Au₄In₃Sn [Pmm2, no. 25], point defect Ag_Au (next to 2 Au, 3 In and 4 Sn), x_Ag = 25% by PBE => average DOS within approximately ±0.4 eV of the Fermi level 0.347 states/eV per atom
MgTiB4 [P6/mmm], C substituting for B, 2.78% C by PBE => average DOS within approximately ±0.4 eV of the Fermi level 0.172 states/eV per atom